First-principles data

According to r²SCAN+rVV10//rev-vdW-DF2, the reaction Rh(EtCp)(cod)* → Rh(cyclo[C(CHCH3)CHCHCHCH])(cod)* + H* on Rh(111) precovered with 5.7 CO per nm² (1.57 nm² cell, cod: 1,5-cyclooctadiene) (remark: the same calculation in rev-vdW-DF2 missed its lab check on clean surfaces' barriers; the slab's lower magnetic state isn't used) has an activation energy (Ea) relative to the adsorbed reactant state of 0.28 eV and a transition-state energy relative to that on the clean surface, both referenced to the gas phase of -1.12 eV.
At the RPBE//rev-vdW-DF2 level, the reaction HI* → H* + I* on Ru(0001) precovered with 2.5 acac per nm² (1.59 nm² cell, acac: acetylacetonate) (remark: an adsorbed state may be short-lived; only a state on top of the layer, and a chemisorbed one may have been missed; the layer rearranges into a higher form than its reference, and a lower one may exist; a lower path, on which other bonds change too, may exist; the saddle is mainly another motion than the bond's breaking) shows an activation energy (Ea) relative to the adsorbed reactant state of 0.81 eV.
According to r²SCAN+rVV10//rev-vdW-DF2, the reaction Ir(cyclo[CCH2CH2CHCHCH2CH2CH])(Cp)* → Ir(Cp)* + cyclo[CCH2CH2CHCHCH2CH2CH]* on Ir(100) (remark: the same calculation in rev-vdW-DF2 missed its lab check; an adsorbate's ring lies on the surface, and has nearly left its metal; the saddle is mainly another motion than the bond's breaking; further bonds break past the saddle) has an activation energy (Ea) relative to the adsorbed reactant state of 1.11 eV.
At the r²SCAN+rVV10//rev-vdW-DF2 level, CO dissociation (CO* → C* + O*) on Mo(110) with atomic iodine preadsorbed at 6.2 nm⁻² (1.12 nm² cell) (remark: the same calculation in rev-vdW-DF2 missed its lab check on clean surfaces' barriers; the barrier may be too high, as the path starts above the reactants' lowest state) shows an activation energy (Ea) relative to the adsorbed reactant state of 1.24 eV, a reverse reaction barrier with respect to separately adsorbed products of 2.74 eV and a transition-state energy relative to that on the clean surface, both referenced to the gas phase of 0.65 eV.
At the RPBE//rev-vdW-DF2 level, dissociation of adsorbed AlH(CH3)Cl into Al(CH3)Cl* and H* on Al-terminated NiAl(100) shows an activation energy (Ea) relative to the adsorbed reactant state of 0.35 eV and a transition-state energy relative to the gas-phase reactant of -1.51 eV.